An In atom (bonded to 5 O; 3.61 Å from the defect) at interstitial H (charge -1; as H on metal; nearest metals In at 1.8 Å, Ga at 2.8 Å, In at 3.1 Å, In at 3.1 Å and Zn at 3.2 Å) in low-density a-InGaZnO4 model with ρ = 4.75 g·cm⁻³ was studied in r2SCAN (remark: not checked against measurements; a learned potential made the glass; usually not the lowest form at this charge; without the cell's charged background, about 0.2 eV higher per unit of positive charge; with the core hole its sign may differ), where its initial-state In 1s binding-energy shift (relative to its element's mean in the defect-free film) equals 0.44 eV and its initial-state In 1s binding-energy shift (relative to the same atom without the defect) equals -0.06 eV. An In atom (bonded to 4 O; to 5 O without the defect; 2.62 Å from the defect) at an O vacancy (charge 0; the missing O was bonded to 2 In and 1 Ga; nearest metals Ga at 1.8 Å, In at 2.1 Å, In at 2.6 Å, In at 3.1 Å and In at 3.2 Å) in a-In–Ga–Zn–O with cation ratio In:Ga:Zn = 10:1:1 was studied in r2SCAN (remark: not checked against measurements; a learned potential made the glass; it may ionize in a larger cell; with the core hole its sign may differ), where its initial-state In 1s binding-energy shift (relative to its element's mean in the defect-free film) equals 0.45 eV and its initial-state In 1s binding-energy shift (relative to the same atom without the defect) equals 0.34 eV. Within r2SCAN, an In atom (bonded to 5 O; 3.78 Å from the defect) at an O vacancy (charge 0; the missing O was bonded to 1 In, 1 Ga and 1 Zn; nearest metals In at 1.9 Å, Zn at 2.0 Å, Ga at 2.0 Å, Zn at 3.2 Å and Zn at 3.3 Å) in a-In–Ga–Zn–O with cation ratio In:Ga:Zn = 1:1:4 (remark: not checked against measurements; a learned potential made the glass; it may ionize in a larger cell; with the core hole its sign may differ) is found to have an initial-state In 1s binding-energy shift (relative to its element's mean in the defect-free film) of 0.44 eV and an initial-state In 1s binding-energy shift (relative to the same atom without the defect) of 0.27 eV. An In atom (bonded to 5 O and 1 H; to 6 O without the defect; 1.88 Å from the defect) at an O vacancy holding two H (charge 0; as two H on metals; the missing O was bonded to 3 In and 1 Ga; nearest metals Ga at 1.9 Å, In at 2.3 Å, In at 2.6 Å, In at 2.6 Å and Ga at 3.3 Å) in a-In–Ga–Zn–O with cation ratio In:Ga:Zn = 2:1:2 was studied in r2SCAN (remark: not checked against measurements; a learned potential made the glass; with the core hole its sign may differ), where its initial-state In 1s binding-energy shift (relative to its element's mean in the defect-free film) equals 0.25 eV and its initial-state In 1s binding-energy shift (relative to the same atom without the defect) equals 0.64 eV. An In atom (bonded to 6 O; 3.73 Å from the defect) at an O vacancy holding one H (charge +1; as H on metal; the missing O was bonded to 1 In, 1 Ga and 2 Zn; nearest metals Zn at 1.9 Å, Zn at 1.9 Å, In at 2.3 Å, Ga at 2.9 Å and Ga at 3.6 Å) in a-In–Ga–Zn–O with cation ratio In:Ga:Zn = 1:1:2 was studied in r2SCAN (remark: not checked against measurements; a learned potential made the glass; without the cell's charged background, about 0.2 eV higher per unit of positive charge; with the core hole its sign may differ), where its initial-state In 1s binding-energy shift (relative to its element's mean in the defect-free film) equals 0.18 eV and its initial-state In 1s binding-energy shift (relative to the same atom without the defect) equals 0.20 eV. An In atom (with a share of the trapped electrons; neighbours O at 2.16, 2.17 and 2.32 Å; nearest metal In at 2.93 Å; 1.85 Å from the defect) at an O vacancy (charge 0; the missing O was bonded to 2 In and 1 Ga; nearest metals In at 1.8 Å, In at 2.3 Å, Ga at 3.0 Å, Ga at 3.1 Å and Ga at 3.3 Å) in amorphous oxide of In and Ga in the atomic ratio 1:1 was studied in r2SCAN (remark: not checked against measurements; a learned potential made the glass; with the core hole its sign may differ), where its initial-state In 1s binding-energy shift (relative to its element's mean in the defect-free film) equals 0.17 eV and its initial-state In 1s binding-energy shift (relative to the same atom without the defect) equals 0.00 eV. Within r2SCAN, an In atom (bonded to 6 O; 3.15 Å from the defect) at interstitial H (charge +1; as a hydroxyl; nearest metals Zn at 2.3 Å, In at 2.4 Å, In at 2.5 Å, Zn at 2.6 Å and In at 3.0 Å) in a-In–Ga–Zn–O with cation ratio In:Ga:Zn = 5:1:6 (remark: not checked against measurements; a learned potential made the glass; without the cell's charged background, about 0.2 eV higher per unit of positive charge; with the core hole its sign may differ) is found to have an initial-state In 1s binding-energy shift (relative to its element's mean in the defect-free film) of -0.19 eV and an initial-state In 1s binding-energy shift (relative to the same atom without the defect) of 0.12 eV. Within r2SCAN, an In atom (neighbours O at 2.08, 2.17, 2.24, 2.30 and 2.62 Å; H at 1.81 Å; nearest metal In at 3.21 Å; 1.81 Å from the defect) at an O vacancy holding one H (charge +1; as H on metal; the missing O was bonded to 4 In; nearest metals In at 2.0 Å, In at 2.5 Å, In at 2.6 Å, In at 3.0 Å and In at 3.7 Å) in In2O3 in the amorphous state (remark: not checked against measurements; a learned potential made the glass; without the cell's charged background, about 0.2 eV higher per unit of positive charge; with the core hole its sign may differ) is found to have an initial-state In 1s binding-energy shift (relative to its element's mean in the defect-free film) of 0.61 eV and an initial-state In 1s binding-energy shift (relative to the same atom without the defect) of 0.34 eV. An In atom (bonded to 6 O; 3.92 Å from the defect) at an O vacancy (charge +2; the missing O was bonded to 3 In; nearest metals In at 2.2 Å, In at 2.2 Å, In at 2.8 Å, In at 3.3 Å and In at 3.6 Å) in amorphous In-Zn oxide (In:Zn = 2:1) was studied in r2SCAN (remark: not checked against measurements; a learned potential made the glass; includes a lasting rearrangement of the glass; without the cell's charged background, about 0.2 eV higher per unit of positive charge; with the core hole its sign may differ), where its initial-state In 1s binding-energy shift (relative to its element's mean in the defect-free film) equals 0.00 eV and its initial-state In 1s binding-energy shift (relative to the same atom without the defect) equals 0.31 eV. An In atom (bonded to 6 O; 2.61 Å from the defect) at interstitial H (charge +1; as a hydroxyl; nearest metals In at 2.6 Å, Ga at 2.6 Å, In at 2.6 Å, Ga at 2.6 Å and In at 2.9 Å) in amorphous In-Ga-Zn oxide (In:Ga:Zn = 2:1:1) was studied in r2SCAN (remark: not checked against measurements; a learned potential made the glass; includes a lasting rearrangement of the glass; without the cell's charged background, about 0.2 eV higher per unit of positive charge; with the core hole its sign may differ), where its initial-state In 1s binding-energy shift (relative to its element's mean in the defect-free film) equals -0.07 eV and its initial-state In 1s binding-energy shift (relative to the same atom without the defect) equals 0.04 eV. An In atom (bonded to 5 O; to 4 O without the defect; 3.95 Å from the defect) at an O vacancy (charge 0; the missing O was bonded to 2 Ga and 1 Zn; nearest metals Zn at 1.6 Å, Ga at 1.6 Å, Ga at 1.6 Å, Ga at 3.1 Å and Ga at 3.3 Å) in a-In–Ga–Zn–O with cation ratio In:Ga:Zn = 1:2:1 was studied in r2SCAN (remark: not checked against measurements; a learned potential made the glass; with the core hole its sign may differ), where its initial-state In 1s binding-energy shift (relative to its element's mean in the defect-free film) equals 0.24 eV and its initial-state In 1s binding-energy shift (relative to the same atom without the defect) equals -0.04 eV. Within r2SCAN, an In atom (bonded to 6 O; 2.16 Å from the defect) at an O vacancy (charge +2; the missing O was bonded to 4 In; nearest metals In at 2.2 Å, In at 2.4 Å, In at 2.4 Å, In at 2.4 Å and Zn at 3.6 Å) in a-In–Ga–Zn–O with cation ratio In:Ga:Zn = 5:1:3 (remark: not checked against measurements; a learned potential made the glass; without the cell's charged background, about 0.2 eV higher per unit of positive charge; with the core hole its sign may differ) is found to have an initial-state In 1s binding-energy shift (relative to its element's mean in the defect-free film) of 0.30 eV and an initial-state In 1s binding-energy shift (relative to the same atom without the defect) of 0.03 eV. An In atom (bonded to 5 O; 3.74 Å from the defect) at an O vacancy holding one H (charge -1; as H on metal; the missing O was bonded to 2 In and 2 Zn; nearest metals Ga at 1.6 Å, In at 1.6 Å, Zn at 2.1 Å, Ga at 3.2 Å and Zn at 3.4 Å) in amorphous In-Ga-Zn oxide (In:Ga:Zn = 3:1:1) was studied in r2SCAN (remark: not checked against measurements; a learned potential made the glass; it may ionize in a larger cell; metals trap two of the electrons, and in HSE06 such forms are almost never as stable as charge +1; without the cell's charged background, about 0.2 eV higher per unit of positive charge; with the core hole its sign may differ), where its initial-state In 1s binding-energy shift (relative to its element's mean in the defect-free film) equals -0.18 eV and its initial-state In 1s binding-energy shift (relative to the same atom without the defect) equals -0.02 eV. An In atom (bonded to 5 O; to 6 O without the defect; 2.45 Å from the defect) at an O vacancy (charge 0; the missing O was bonded to 3 In and 1 Ga; nearest metals Ga at 1.5 Å, In at 1.8 Å, In at 2.4 Å, In at 3.3 Å and Ga at 3.3 Å) in amorphous oxide of In and Ga in the atomic ratio 3:1 was studied in r2SCAN (remark: not checked against measurements; a learned potential made the glass; with the core hole its sign may differ), where its initial-state In 1s binding-energy shift (relative to its element's mean in the defect-free film) equals -0.12 eV and its initial-state In 1s binding-energy shift (relative to the same atom without the defect) equals 0.16 eV. An In atom (bonded to 5 O; 3.41 Å from the defect) at interstitial H (charge -1; as H on metal; nearest metals Ga at 1.7 Å, Zn at 2.0 Å, Zn at 2.4 Å, Zn at 2.8 Å and Zn at 3.2 Å) in amorphous In-Ga-Zn oxide (In:Ga:Zn = 2:1:3) was studied in r2SCAN (remark: not checked against measurements; a learned potential made the glass; usually not the lowest form at this charge; without the cell's charged background, about 0.2 eV higher per unit of positive charge; with the core hole its sign may differ), where its initial-state In 1s binding-energy shift (relative to its element's mean in the defect-free film) equals -0.48 eV and its initial-state In 1s binding-energy shift (relative to the same atom without the defect) equals 0.13 eV. Within r2SCAN, an In atom (bonded to 6 O; to 5 O without the defect; 2.63 Å from the defect) at interstitial H (charge -1; as a hydroxyl; nearest metals In at 2.4 Å, In at 2.6 Å, In at 2.6 Å, In at 2.9 Å and In at 3.0 Å) in amorphous oxide of In and Zn in the atomic ratio 5:1 (remark: not checked against measurements; a learned potential made the glass; it may ionize in a larger cell; metals trap two of the electrons, and in HSE06 such forms are almost never as stable as charge +1; includes a lasting rearrangement of the glass; without the cell's charged background, about 0.2 eV higher per unit of positive charge; with the core hole its sign may differ) is found to have an initial-state In 1s binding-energy shift (relative to its element's mean in the defect-free film) of -0.26 eV and an initial-state In 1s binding-energy shift (relative to the same atom without the defect) of -0.32 eV. An In atom (neighbours O at 2.06, 2.10, 2.12, 2.21 and 2.21 Å; nearest metal Ga at 3.12 Å; 2.29 Å from the defect) at an O vacancy (charge +2; the missing O was bonded to 2 In and 2 Ga; nearest metals Ga at 2.2 Å, In at 2.3 Å, In at 2.5 Å, Ga at 2.8 Å and Zn at 3.3 Å) in amorphous In-Ga-Zn oxide (In:Ga:Zn = 4:1:1) was studied in r2SCAN (remark: not checked against measurements; a learned potential made the glass; includes a lasting rearrangement of the glass; without the cell's charged background, about 0.2 eV higher per unit of positive charge; with the core hole its sign may differ), where its initial-state In 1s binding-energy shift (relative to its element's mean in the defect-free film) equals 0.14 eV and its initial-state In 1s binding-energy shift (relative to the same atom without the defect) equals 0.47 eV. An In atom (bonded to 5 O; 3.01 Å from the defect) at interstitial H (charge -1; as a hydroxyl; nearest metals In at 2.6 Å, In at 2.7 Å, In at 3.0 Å, In at 3.0 Å and In at 3.1 Å) in a-In–Ga–Zn–O with cation ratio In:Ga:Zn = 3:1:2 was studied in r2SCAN (remark: not checked against measurements; a learned potential made the glass; the structure isn't a minimum in HSE06; it may ionize in a larger cell; metals trap two of the electrons, and in HSE06 such forms are almost never as stable as charge +1; includes a lasting rearrangement of the glass; without the cell's charged background, about 0.2 eV higher per unit of positive charge; with the core hole its sign may differ), where its initial-state In 1s binding-energy shift (relative to its element's mean in the defect-free film) equals -0.14 eV and its initial-state In 1s binding-energy shift (relative to the same atom without the defect) equals 0.30 eV. An In atom (bonded to 5 O; 3.64 Å from the defect) at interstitial H (charge -1; as H on metal; nearest metals In at 1.8 Å, Zn at 2.3 Å, In at 2.8 Å, Zn at 3.0 Å and Zn at 3.1 Å) in a-In–Ga–Zn–O with cation ratio In:Ga:Zn = 4:2:3 was studied in r2SCAN (remark: not checked against measurements; a learned potential made the glass; usually not the lowest form at this charge; without the cell's charged background, about 0.2 eV higher per unit of positive charge; with the core hole its sign may differ), where its initial-state In 1s binding-energy shift (relative to its element's mean in the defect-free film) equals 0.35 eV and its initial-state In 1s binding-energy shift (relative to the same atom without the defect) equals 0.36 eV. Within r2SCAN, an In atom (bonded to 5 O; to 6 O without the defect; 2.58 Å from the defect) at an O vacancy holding one H (charge +1; as H on metal; the missing O was bonded to 1 In, 1 Ga and 1 Zn; nearest metals Zn at 1.7 Å, Ga at 2.0 Å, In at 2.6 Å, Ga at 3.1 Å and Ga at 3.2 Å) in a-In–Ga–Zn–O with cation ratio In:Ga:Zn = 1:3:2 (remark: not checked against measurements; a learned potential made the glass; without the cell's charged background, about 0.2 eV higher per unit of positive charge; with the core hole its sign may differ) is found to have an initial-state In 1s binding-energy shift (relative to its element's mean in the defect-free film) of 0.38 eV and an initial-state In 1s binding-energy shift (relative to the same atom without the defect) of 0.33 eV. An In atom (bonded to 5 O; 2.94 Å from the defect) at interstitial H (charge +1; as a hydroxyl; nearest metals Ga at 2.5 Å, Ga at 2.6 Å, In at 2.7 Å, Ga at 2.7 Å and In at 2.9 Å) in amorphous oxide of In and Ga in the atomic ratio 1:2 was studied in r2SCAN (remark: not checked against measurements; a learned potential made the glass; includes a lasting rearrangement of the glass; without the cell's charged background, about 0.2 eV higher per unit of positive charge; with the core hole its sign may differ), where its initial-state In 1s binding-energy shift (relative to its element's mean in the defect-free film) equals 0.41 eV and its initial-state In 1s binding-energy shift (relative to the same atom without the defect) equals 0.14 eV.